DFT results

L21 Ru2TiSn; r2SCANh; computed band gap: 0.63 eV
CsCaZnCl5 in P-1, #2; r2SCAN+rVV10; density: 3.09 g/cm³; energy above competing phases: -1 meV/atom; cohesive energy: 3.62 eV/atom
BaSrSnO4 in P4/nmm; HSE06; bulk modulus in HSE06: 116 GPa; shear modulus in HSE06: 63 GPa; Young's modulus in HSE06: 160 GPa
GdGa2 in P6/mmm, #191; r²SCAN; density: 7.72 g/cm³; energy above competing phases: -81 meV/atom; cohesive energy: 3.98 eV/atom; states at Fermi level: 0.36 per eV per atom